Calculations on Sn4MgS5 (space group R-3m) with r2SCAN yield a lowest optical phonon at the zone centre (negative if imaginary) of -26.70 cm⁻¹.
Calculations on Nb6Pt3CuNi2 (space group C2/m) with PET-OMAD-S (machine-learned potential) yield a lowest optical phonon at the zone centre (negative if imaginary) of 87.74 cm⁻¹.
Calculations on infinite-layer SrCuO2 (space group P4/mmm) with optPBE-vdW yield a lowest optical phonon at the zone centre (negative if imaginary) of 140.2 cm⁻¹.
With PBEsol, we obtain for CsCl-type NiAl (shear strain of +4.5% between the [110] and [001] directions) a lowest optical phonon at the zone centre (negative if imaginary) of 273.3 cm⁻¹.
With r2SCAN, we obtain for SrInN (space group P4/nmm) a lowest optical phonon at the zone centre (negative if imaginary) of 84.75 cm⁻¹.
With MACE-MPA-0+D3(BJ) (machine-learned potential), we obtain for CdI2-type VI2 (space group P-3m1) (+3% uniaxial strain along [1-100]) a lowest optical phonon at the zone centre (negative if imaginary) of 94.93 cm⁻¹.
With HSE06, we obtain for Sc4PSe3 (space group Pm-3m) (+1% biaxial strain parallel to (111)) a lowest optical phonon at the zone centre (negative if imaginary) of 78.99 cm⁻¹.
Calculations on MgGaBi (space group F-43m) with PBEsol yield a lowest optical phonon at the zone centre (negative if imaginary) of 63.00 cm⁻¹.
Calculations on K4AgCl5 (space group R-3m) with PBEsol+D3 yield a lowest optical phonon at the zone centre (negative if imaginary) of 44.31 cm⁻¹.
Calculations on WReS3Te (space group P3m1) with HSE06+D3(BJ) yield a lowest optical phonon at the zone centre (negative if imaginary) of 29.22 cm⁻¹.
Calculations on CuSc3N2S2 (space group P-4m2) with MACE-MPA-0 (machine-learned potential) yield a lowest optical phonon at the zone centre (negative if imaginary) of 48.63 cm⁻¹.
With MACE-MPA-0 (machine-learned potential), we obtain for ordered Si0.25Ge0.75O2 (space group P-4) (+2.4% biaxial strain parallel to (001)) a lowest optical phonon at the zone centre (negative if imaginary) of 35.14 cm⁻¹.